We ran LAK on r2SCAN geometries on a Ga atom (bonded to 4 O at 1.79 to 1.90 Å) in a-GaZnO (Ga:Zn = 1:2) (defect-free, quenched sample 6) (remark: such values missed their lab check; a learned potential made the glass) and found that its nuclear quadrupole coupling constant C_Q of ⁷¹Ga is -19.6 MHz.
We ran BEEF-vdW on rescaled rev-vdW-DF2 geometries on I substituting for one Sc atom at a depth of 2.6 Å in Sc-terminated ScSi(010) (axes c < a < b) (remark: the same calculation in rev-vdW-DF2 missed its lab check on pure metals) and found that its substitution energy of I for Sc (I referenced to gas-phase HI minus ½ H<sub>2</sub>, Sc to solid Sc) is 4.13 eV.
We ran RPBE ΔSCF on r2SCAN+rVV10 geometries on a C atom (bonded to 3 H and N; one of 6 alike) of intact adsorbed HfCp(NMe2)3 on Pd(111) (clean surface) (coverage 0.95 per nm²) (remark: not checked against measurements) and found that its C 1s CLS (ref.: C bonded to 3 H and N in HfCp(NMe2)3 gas, WF of adsorbate-free surface added) is -0.29 eV.
We ran ωB97M-V//ωB97X-D3(BJ) on the gas-phase dissociation LaH(NMe2)2⁻ → LaH(NMe2) + NMe2⁻ (remark: not checked against measurements) and found that its D(0 K) is 3.45 eV.
We ran HSE06 (partly with r2SCAN force constants) + T-matrix and Boltzmann transport on an Ir atom occupying an Al lattice site in w-AlN (charge -1, 3 unpaired electrons, no free-carrier scattering, 1e20 defects/cm³) (remark: the same calculation in r2SCAN missed its lab check on dopants that give free carriers; the defect's scattering is probably a little low; leaves out scattering by the defect's spin or reorientation) and found that its average phonon-defect scattering rate at 2 THz is 910 ns⁻¹, its average phonon-defect scattering rate at 3 THz is 38 ns⁻¹, its average phonon-defect scattering rate at 4 THz is 30 ns⁻¹, its average phonon-defect scattering rate at 6 THz is 63 ns⁻¹, its average phonon-defect scattering rate at 8 THz is 110 ns⁻¹ and its average phonon-defect scattering rate at 12 THz is 120 ns⁻¹.
We ran ωB97M-V//ωB97X-D3(BJ) on gaseous V(NtBu)F3 (name: (tert-butylimido)trifluorovanadium) (remark: not checked against measurements; the double hybrid and the other functionals disagree; spin-contaminated; the ion is at best metastable) and found that its adiabatic ionisation potential (AIP) is 9.95 eV.
When interstitial H in amorphous Ga-Zn oxide (Ga:Zn = 1:5) (150-atom sample no. 7) is calculated with r2SCAN + transition-state theory (remark: a learned potential made the glass; the activation energy is too high, to judge by measurements), the log10 diffusion coefficient (cm²/s) of the defect with charge +1 at T = 100 °C is -17.4, the log10 diffusion coefficient (cm²/s) of the defect with charge +1 at T = 200 °C is -13.9, the log10 diffusion coefficient (cm²/s) of the defect with charge +1 at T = 300 °C is -11.7 and the log10 diffusion coefficient (cm²/s) of the defect with charge +1 at T = 400 °C is -10.1.
We ran DD-r2SCAN on an interstitial Mo atom in cubic GaAs (net spin 2 μB at charge +2 and 1 μB at charge +1) (remark: such barriers missed their lab check, and real ones can be far lower) and found that its electron capture barrier from Marcus theory (initial charge state +2) is 1.07 eV and its Marcus barrier height for hole trapping at the defect with charge +1 is 0.07 eV.
When adsorbed RuO<sub>4</sub> on bare Pt(111) (coverage 0.94 per nm², intact) is calculated with vdW-DF2, the closest bonding distance of adsorbate O to surface Pt is 2.09 Å.
We ran rev-vdW-DF2 on an ordered monolayer of the silanetriol C8H20O3Si (O-H* + R-Si(OH)3 → O-Si(OH)2R* + H2O, R = octyl) on α-quartz SiO2(10-10) with 7.6 vicinal silanols per nm² (3.82 molecules per nm², 1 per cell) (remark: this kind of calculation missed its lab check; such changes were mostly too negative; the silanes aren't cross-linked) and found that its Φ<sub>coated</sub> − Φ<sub>uncoated</sub> (step in E<sub>vac</sub> at zero band bending) is -0.34 eV.
When an O atom (bonded to 3 In and 1 Ga at 1.95 to 2.36 Å) in a-InGaO (In:Ga = 2:1) (defect-free, quenched sample 7) is calculated with LAK on r2SCAN geometries (remark: such values missed their lab check; a learned potential made the glass), the NQCC C_Q for ¹⁷O is 2.04 MHz.
We ran PBEsol on r2SCAN geometries on amorphous W<sub>36</sub>Si<sub>14</sub>N<sub>50</sub> with one W atom replaced by Be (mean over sites) (remark: not checked against measurements; a learned potential made the glass; some hops don't start from their lowest state; some hops differ from the host atom's; other atoms move most in some hops; sites were chosen for an easy hop of the host's atom) and found that its ΔE<sub>a</sub> vs W self-diffusion, vacancy hop (barrier difference − binding) is -0.84 eV.
We ran LAK on r2SCAN geometries on an O atom (bonded to 1 Ga and 2 Zn at 1.85 to 1.89 Å) in a-GaZnO (Ga:Zn = 1:1) (defect-free, quenched sample 3) (remark: such values missed their lab check; a learned potential made the glass) and found that its NQCC C_Q for ¹⁷O is 3.31 MHz.
We ran binary-encounter-Bethe (BEB) theory on G0W0 levels//ωB97X-D3(BJ) on gaseous ZnMe(NMe2) (name: (dimethylamido)(methyl)zinc) (remark: not checked against measurements) and found that its 8 eV total electron ionisation (EI) cross-section is 0.0344 Å², its 10 eV total electron ionisation (EI) cross-section is 0.410 Å², its 12 eV total electron ionisation (EI) cross-section is 0.987 Å², its 15 eV total electron ionisation (EI) cross-section is 2.38 Å², its 20 eV total electron ionisation (EI) cross-section is 5.47 Å² and its 30 eV total electron ionisation (EI) cross-section is 9.99 Å².
We ran rev-vdW-DF2 on an ordered monolayer of the alkyne C12H5F17 (C-H* + R-C≡CH → C-CH=CHR*, R = 1H,1H,2H,2H-perfluorodecyl) on diamond(111) with each outermost C atom bearing one H (3.04 molecules per nm², 1 per cell) (remark: this kind of calculation missed its lab check) and found that its d<sub>SAM</sub> (top uncoated-surface atom to top adsorbate atom, excl. H) is 13.2 Å.
We ran harmonic transition-state theory on RPBE//rev-vdW-DF2 on the reaction CO* → C* + O* on Mo(110) precovered with 10.7 F per nm² (1.12 nm² cell) (remark: the layer has a lower arrangement that the search missed; any barrier to entering the layer is left out) and found that its log10 of the reactive sticking probability at 300 °C, assuming no blocking by the layer is -8.7.